First-principles data

According to r²SCAN shifted to the HSE06 gap, rocksaline MgMoN2 has a theoretical onset above band gap of 1.15 eV, an onset of direct absorption at 10 per μm of 2.85 eV, a direct absorption at 589 nm of 0.00 per μm and an efficiency of an ideal solar cell 0.5 μm thick by direct absorption of 6.3 %.
According to r²SCAN, SrBiF6 (R-3m) has a Curie Weiss temperature of 277 K.
At the r²SCAN level, ScNb2Al (P4/mmm, No. 123) shows a nearest neighbours (Nb–Nb) of 2.84 Å and a nearest neighbours (Sc–Al) of 2.84 Å.
At the r²SCAN level, Sc3TiIn4 (P4/mmm, No. 123) shows a magnetisation of 0.038 T and a spin polarisation at Fermi level of 36 %.
At the r²SCAN level, ErFe6Ga6 (Immm, No. 71) shows a formation energy of -0.3 eV per atom.
At the r²SCAN+rVV10 level, BaCuPuTe3 (Cmcm, No. 63) shows a formation energy of -1.4 eV per atom.
According to r²SCAN, Sc3Zn2Al4 (C2/m) has a unscreened plasma energy of free electrons of 4.26 eV, a least unscreened plasma energy over polarisations of 3.98 eV, a lowest plasmon of 14.58 eV, a sunlight absorbed by an opaque piece of 45 %, a daylight through a 10 nm film of 30 % and a width of hyperbolic range of 0.00 eV.
According to r²SCAN, Mg14AgGa (Amm2, No. 38) has a width of hyperbolic range of 0.00 eV and a mean interband ε2 from 800 to 2500 nm of 84.
At the r²SCAN+rVV10 level, C12H8CdN2O5 (P-1, No. 2) shows a mean Bader charge (N) of -1.33 e, a mean Bader charge (H) of 0.24 e, a mean Bader charge (Cd) of 1.38 e, a mean Bader charge (C) of 0.47 e and a mean Bader charge (O) of -1.25 e.
According to r²SCAN+U, Mn3VO6 (Cmc2_1, No. 36) has a largest spin moment within a sphere of 4.16 μB, a mean spin splitting in the top 1 eV of filled states of 0.014 eV, a mean spin splitting in the bottom 1 eV of empty states of 0.007 eV and a best other order less best altermagnet of 1.0 meV per magnetic atom.
According to r²SCAN, Ba4PtAg2 (C2/m) has a reflectance (450 nm) of 43 %, a reflectance (550 nm) of 51 %, a reflectance (633 nm) of 53 % and a reflectance (650 nm) of 53 %.
According to r²SCAN, Ca4PdSn8 (Pmm2, No. 25) has a resistivity times mean free path along worst axis of 35.1 ×10⁻¹⁶ Ω m².